First-principles data

Within HSE06, LuV2O6 in C2/m, #12 is found to have a calculated band gap of 2.41 eV.
Within r2SCAN+rVV10, the (100) surface of CaTbAlTe4 in Pnma, #62 is found to have a surface energy of 0.59 J/m2.
Within r²SCAN, Y7NbSn16 in P-1, #2 is found to have a calculated band gap of 0.00 eV.
Within r²SCAN, the (2-1-14) surface of Ba21OSe6S8F12 in P31m, #157 is found to have an adsorption energy of whole H2 in r2SCAN of -0.09 eV.